Computed values

When YNiAl3 (Pnma) is calculated with r2SCAN, the n(Y 4d) per atom summed over filled states is 2.2, the normalized first moment of the occupied Y 4d projected density of states about EF is -2.02 eV, the n(Ni 3d) per atom summed over filled states is 8.9, the normalized first moment of the occupied Ni 3d projected density of states about EF is -2.41 eV, the n(Al 3p) per atom summed over filled states is 2.3 and the normalized first moment of the occupied Al 3p projected density of states about EF is -3.26 eV.